Computed values

* Ti_Ni defect 1.4 Å beneath the Al-terminated (100) surface of NiAl: r2SCAN+rVV10 on rescaled rev-vdW-DF2 geometries (remark: the same calculation in rev-vdW-DF2 missed its lab check on pure metals; metastable, as a structure with a displaced host atom lies lower) seg. energy (ref. like site at depth 4.3 Å, negative favors this site) -0.72 eV
* monoclinic Ga₂O₃, S_O-v_Ga complex, Ga site with 4 O neighbours at a mean 1.84 Å and O site with 3 Ga neighbours at a mean 1.87 Å, magnetic moment 1 μ_B at q = +2 and 0 μ_B at q = +1, metastable configuration at q = +1: HISS (remark: it has rearranged away from the named sites; one charge is never the lowest (negative U); the same atoms are lower as another defect) generalized coordinate change ΔQ, charge states +2/+1 4.74 amu^½ Å, max. atomic displacement, +2/+1 0.38 Å
* Sn-alloyed polar Pca2₁ Hf₀.₅Zr₀.₅O₂ with Sn on 6.25% of cation sites, film orientation (001), biaxial strain -2%, one Hf₁₅Zr₁₅Sn₂O₆₄ SQS, switching path: uniform, polar ↔ spacer layer swap: HSE06 on r2SCAN+rVV10 geometries (remark: not checked against measurements) ΔEsw (switching barrier) 61.0 meV per formula unit
* a-In-Ga-O (cation ratio In:Ga = 1:5), Ga atom (bonded to 4 O; 3.30 Å from the defect) at an O vacancy (charge 0; the missing O was bonded to 1 In and 2 Ga; nearest metals Ga at 1.6 Å, Ga at 2.1 Å, In at 2.2 Å, Ga at 3.0 Å and Ga at 3.3 Å): r2SCAN meta-GGA (remark: such values missed their lab check; a learned potential made the glass) NQCC C_Q for Ga-71 17.2 MHz, quadrupole asymmetry parameter η 0.47
* heterostructure of SiO₂ on 4H-SiC with (11-20) substrate orientation, C atom (bonded to 3 Si at 1.77 to 1.78 Å; 2.1 Å from the defect's centre; 6.7 Å into the 4H-SiC from the other interface) at a Si vacancy (charge -3; spin moment 1 μB; 6.8 Å into the 4H-SiC from the interface) in a stack: r2SCAN ΔSCF on HSE06 geometries (remark: atoms' shifts narrowly missed their lab check; one small model of the interface; the mean of any spin-split line) C 1s chemical shift relative to the same atom in the absence of the defect -3.07 eV
* wurtzite GaN, Cd_Ga-Liᵢ complex, lowest-energy configuration for each charge state: HSE06 hybrid DFT (remark: not checked against measurements) algebraically smallest eigenvalue of Pij, the elastic dipole tensor, in the +1 charge state with EF at the valence-band edge (positive if the crystal expands) 14.0 eV, intermediate principal component of the defect elastic dipole in charge state +1, Fermi energy at the valence-band maximum, positive for a defect that expands the host 17.0 eV, largest principal elastic dipole component, q = +1, Fermi level referenced to and set at the VBM (positive sign for lattice dilation) 17.1 eV
* layered hexagonal (held flat) Al0.67Sc0.33N with Ca on 8.33% of the cation sites and Hf on 8.33% of the cation sites, stress-free, one quasi-random Al24Sc16Hf4Ca4N48 cell: r2SCAN+rVV10 (remark: not checked against measurements) total energy difference with respect to the wurtzite phase 51.9 meV per formula unit
* amorphous In-Ga-Zn-O (In:Ga:Zn = 4:2:3), Ga atom (bonded to 4 O; 3.69 Å from the defect) at an O vacancy (charge 0; the missing O was bonded to 2 In and 2 Zn; nearest metals Zn at 1.8 Å, In at 1.9 Å, Zn at 2.1 Å, In at 2.4 Å and Ga at 3.4 Å): HSE06 on r2SCAN geometries (remark: such values missed their lab check; a learned potential made the glass) NQCC C_Q for Ga-71 -9.7 MHz
* amorphous In-Ga-Zn oxide (In:Ga:Zn = 1:4:1), O atom (bonded to 1 In and 2 Ga; 3.93 Å from the defect) at an O vacancy holding one H (charge -1; as H on metal; the missing O was bonded to 1 In and 2 Ga; nearest metals In at 1.8 Å, Ga at 1.8 Å, Ga at 2.4 Å, Ga at 3.2 Å and Ga at 3.3 Å): r2SCAN meta-GGA (remark: not checked against measurements; a learned potential made the glass; metals trap two of the electrons, and in HSE06 such forms are almost never as stable as charge +1; without the cell's charged background, about 0.2 eV higher per unit of positive charge; with the core hole its sign may differ) initial-state O 1s binding energy relative to the average for oxygen in the defect-free film -0.32 eV, defect-induced initial-state shift in the O 1s binding energy of the same atom -0.13 eV
* the reaction AlH(CH3)2Cl* + RuCl3* → Ru(CH3)Cl3* + AlH(CH3)Cl* on Al/Ru-terminated RuAl(110): harmonic transition-state theory on r2SCAN+rVV10//rev-vdW-DF2 (remark: the same calculation in rev-vdW-DF2 missed its lab check on barriers; only an estimate, as no saddle converged; the slab's lower magnetic state isn't used) log10 of the forward rate coefficient in s⁻¹ per surface site at 200 °C, for unit coverages of the reactants 10.6, log10 of the forward rate coefficient in s⁻¹ per surface site at 300 °C, for unit coverages of the reactants 11.0, log10 of the forward rate coefficient in s⁻¹ per surface site at 400 °C, for unit coverages of the reactants 11.3, log10 of the reverse rate constant in s⁻¹ at 300 °C, per site at unit coverages 0.9
* a-In-Ga-O (cation ratio In:Ga = 1:1), O atom (bonded to 2 In and 1 Ga at 1.84 to 2.24 Å), defect-free, melt-quenched sample 6: HSE06 on r2SCAN geometries (remark: such values missed their lab check; a learned potential made the glass) C_Q(¹⁷O) 4.76 MHz
* interstitial H in amorphous In-Hf-Zn oxide (In:Hf:Zn = 3:1:2), charge -1, with H bonded to Zn at 1.53 Å, and 2.50 Å from the nearest O: r2SCAN meta-GGA (remark: a learned potential made the glass; this method's wavenumbers just missed their lab check) largest harmonic wavenumber of the hydrogen vibrations 1884 cm⁻¹, Bader net charge on hydrogen -0.38 e